First-principles data

the aqueous oxidation of the Si-Si bond of Si(NH2)3-SiH3 (a cluster model of silicon-rich nitride) by HO2⁻ (3 further explicit waters, etchant at 1 mol/L, multistep oxidation) was studied in PBE0-D3(BJ)/SMD//B3LYP-D4 (remark: this method missed its lab check), where its ΔG(separated reactants → reactant complex) at 25 °C equals 12.3 kJ/mol, its Gibbs free energy of the first transition state (Si-O bond formation) relative to the separated reactants at 25 °C equals 41.3 kJ/mol, its free energy of the adduct intermediate relative to the isolated reactants at 25 °C equals 23.7 kJ/mol, its relative Gibbs energy of TS2 at 25 °C (forming Si–O, breaking Si–Si and O–O, separated reactants = 0) equals 22.0 kJ/mol and its G$_{rel}$ of the product complex (25 °C, reference: infinitely separated reactants) equals -523.8 kJ/mol.
the aqueous cleavage of the Si-Ge bond of Si(OH)F2-GeH3 (a cluster model of SiGe) by HF (3 further explicit waters, etchant at 1 mol/L, associative path) was studied in LC-ωPBE-D3(BJ)/SMD//B3LYP-D4 (remark: this method missed its lab check), where its ΔG(separated reactants → reactant complex) at 25 °C equals 21.2 kJ/mol, its Gibbs free energy of the first transition state (Si-F bond formation and 2 H transfers) relative to the separated reactants at 25 °C equals 38.1 kJ/mol, its free energy of the adduct intermediate relative to the isolated reactants at 25 °C equals 15.1 kJ/mol, its Gibbs free energy of TS2 (Si–Ge bond cleavage with 2 H transfers) relative to the separated reactants at 25 °C equals 95.3 kJ/mol and its G$_{rel}$ of the product complex (25 °C, reference: infinitely separated reactants) equals -73.8 kJ/mol.
the aqueous-phase water attack that cleaves the Si-O bond of a low-k carbon-doped oxide model (the Si(CH$_3$)F$_2$-OSiH$_3$ cluster) (3 further explicit waters, in pure water, associative path) was studied in ωB97M-V/C-PCM//B3LYP-D4 (remark: this method missed its lab check), where its ΔG(separated reactants → reactant complex) at 25 °C equals 26.6 kJ/mol, its Gibbs free energy of the first transition state (Si-O bond formation) relative to the separated reactants at 25 °C equals 48.3 kJ/mol, its free energy of the adduct intermediate relative to the isolated reactants at 25 °C equals 46.7 kJ/mol, its Gibbs free energy of TS2 (Si–O bond cleavage with 3 H transfers) relative to the separated reactants at 25 °C equals 84.9 kJ/mol and its G$_{rel}$ of the product complex (25 °C, reference: infinitely separated reactants) equals 32.0 kJ/mol.
Within DLPNO-CCSD(T)/CBS//B3LYP-D4 plus ωB97M-V/SMD solvation, the aqueous cleavage of the B-O bond of [BF3-OSiH3]⁻ (a cluster model of borosilicate glass) by acid hydrolysis with H3O⁺ (3 further explicit waters, etchant at 1 mol/L, direct path with no adduct) (remark: this method missed its lab check) is found to have a ΔG(separated reactants → reactant complex) at 25 °C of 20.1 kJ/mol, a ΔG(TS) relative to separated reactants (B–O formation, B–O scission, H transfer, 25 °C) of 95.0 kJ/mol and a G$_{rel}$ of the product complex (25 °C, reference: infinitely separated reactants) of 23.1 kJ/mol.
aqueous HF + H$_3$O⁺ attack on the Si-H bond of the SiGe model cluster SiH(GeH$_3$)$_2$-H (3 further explicit waters, etchant at 1 mol/L, its parts already together, direct path with no adduct) was studied in LC-ωPBE-D3(BJ)/SMD//B3LYP-D4 (remark: this method missed its lab check), where its ΔG(separated reactants → reactant complex) at 25 °C equals 27.2 kJ/mol, its activation free energy ΔG‡ for Si–H scission with Si–F bond formation and 3 H transfers at 25 °C (referenced to infinitely separated reactants) equals 102.7 kJ/mol and its G$_{rel}$ of the product complex (25 °C, reference: infinitely separated reactants) equals -28.5 kJ/mol.
Within LC-ωPBE-D3(BJ)/SMD//B3LYP-D4, the aqueous cleavage of the Ge-O bond of Ge(OH)3-OSiH3 (a cluster model of SiGe's oxide) by OH⁻ (1 further explicit water, etchant at 1 mol/L, associative path) (remark: this method missed its lab check; with so few waters the separated reactants lie too high, so the etchant seems too reactive) is found to have a ΔG(separated reactants → reactant complex) at 25 °C of -22.6 kJ/mol, a Gibbs free energy of the first transition state (Ge-O bond formation and 2 H transfers) relative to the separated reactants at 25 °C of 8.2 kJ/mol, a free energy of the adduct intermediate relative to the isolated reactants at 25 °C of -47.0 kJ/mol, a free energy of the second transition state (Ge–O bond breaking) relative to the isolated reactants at 25 °C of -14.6 kJ/mol and a G$_{rel}$ of the product complex (25 °C, reference: infinitely separated reactants) of -30.3 kJ/mol.
Within LC-ωPBE-D3(BJ)/SMD//B3LYP-D4, the aqueous cleavage of the Si-F bond of Si(OH)3-F by water (2 further explicit waters, in pure water, associative path) (remark: this method missed its lab check) is found to have a ΔG(separated reactants → reactant complex) at 25 °C of 12.7 kJ/mol, a Gibbs free energy of the first transition state (Si-O bond formation) relative to the separated reactants at 25 °C of 42.3 kJ/mol, a ΔG for forming the first intermediate, an adduct, from the separate reactants at 25 °C of 38.4 kJ/mol, a Gibbs free energy change from the separated reactants to the second intermediate, an adduct, at 25 °C of 63.9 kJ/mol, a free-energy change from the separated reactants to the third transition state at 25 °C (breaking of the Si-F bond and transfer of 2 H) of 78.7 kJ/mol and a G$_{rel}$ of the product complex (25 °C, reference: infinitely separated reactants) of 36.2 kJ/mol.
Within LC-ωPBE-D3(BJ)/SMD//B3LYP-D4, the aqueous cleavage of the Zr-O bond of Zr(OSiH3)2(OH)-OSiH3 (a cluster model of a silicate of Zr) by F⁻ (3 further explicit waters, etchant at 1 mol/L, a path on which the metal first binds the new group) (remark: this method missed its lab check; includes the metal's uptake of water; the metal may hold too few waters; forms with a further bridge, which can be much lower, were left out) is found to have a ΔG(separated reactants → reactant complex) at 25 °C of -14.6 kJ/mol, a Gibbs free energy of the first transition state (Zr-F bond formation) relative to the separated reactants at 25 °C of 21.2 kJ/mol, a Gibbs free energy at 25 °C of intermediate Int1 (after the metal binds a new ligand other than water, before bond cleavage) referenced to the infinitely separated reactants of -50.1 kJ/mol, a Gibbs free energy change from the isolated reactants to the second transition state (involving 2 H transfers) at 25 °C of -10.7 kJ/mol, a relative Gibbs energy ΔG of INT2 (bond uncleaved, incoming non-water group bound to the metal, 25 °C, separated reactants as zero) of -22.0 kJ/mol and a free energy at 25 °C of the third activated complex (cleavage of the Zr-O bond) with the separated reactants taken as zero of 2.0 kJ/mol.
the aqueous cleavage of the Si-Si bond of SiH2-Si on an edge of a ten-atom cage cut from silicon and capped with H, as on a (100) face (a cluster model of silicon) by acid hydrolysis with H3O⁺ (3 further explicit waters, etchant at 1 mol/L, direct path with no adduct) was studied in PBE0-D3(BJ)/SMD//B3LYP-D4 (remark: this method missed its lab check; probably too high, as the hydronium must stay beside the bond), where its ΔG(separated reactants → reactant complex) at 25 °C equals 30.4 kJ/mol, its ΔG(separated reactants → TS, 25 °C) for concerted Si–O formation, Si–Si cleavage and 2 H transfers equals 170.8 kJ/mol and its G$_{rel}$ of the product complex (25 °C, reference: infinitely separated reactants) equals 22.6 kJ/mol.
Within r2SCAN-D4/SMD//B3LYP-D4, the wet-etch reaction in which aqueous HF$_2$⁻ breaks the Si-Si bond of silicon modeled as a Si(SiH$_3$)(OH)$_2$-SiH$_3$ cluster (2 further explicit waters, etchant at 1 mol/L, associative path) (remark: this method missed its lab check) is found to have a ΔG(separated reactants → reactant complex) at 25 °C of 4.7 kJ/mol, a Gibbs free energy of the first transition state (Si-F bond formation and 2 H transfers) relative to the separated reactants at 25 °C of 41.5 kJ/mol, a ΔG for forming the first intermediate, an adduct, from the separate reactants at 25 °C of 26.5 kJ/mol, a Gibbs free energy of TS2 (Si–Si bond cleavage) relative to the separated reactants at 25 °C of 52.1 kJ/mol, a free energy of intermediate 2, with the bond cleaved and a new group on the centre, relative to the isolated reactants at 25 °C of 27.1 kJ/mol and a G$_{rel}$ of the product complex (25 °C, reference: infinitely separated reactants) of -109.6 kJ/mol.
Within r2SCAN-D4/SMD//B3LYP-D4, Si-O bond breaking by OH⁻(aq) in SiO$_2$ modeled as a Si(OSiH$_3$)(OH)$_2$-OSiH$_3$ cluster (2 further explicit waters, etchant at 1 mol/L, associative path) (remark: this method missed its lab check) is found to have a ΔG(separated reactants → reactant complex) at 25 °C of -30.9 kJ/mol, a ΔG$_{TS1}$ referenced to the separate reactants (Si–O bond making and H transfer, T = 25 °C) of 23.8 kJ/mol, a free energy of the adduct intermediate relative to the isolated reactants at 25 °C of -10.5 kJ/mol, a free energy of the second transition state (Si–O bond breaking) relative to the isolated reactants at 25 °C of 14.1 kJ/mol and a G$_{rel}$ of the product complex (25 °C, reference: infinitely separated reactants) of -35.1 kJ/mol.
Within r2SCAN-D4/SMD//B3LYP-D4, the aqueous cleavage of the Si-C bond of Si(OH)3-CH3 (a cluster model of a low-k organosilicate) by acid hydrolysis with H3O⁺ (no further explicit waters, etchant at 1 mol/L, direct path with no adduct) (remark: this method missed its lab check; a structure keeps a stray imaginary mode; with so few waters the separated reactants lie too high, so the etchant seems too reactive) is found to have a ΔG(separated reactants → reactant complex) at 25 °C of -11.9 kJ/mol.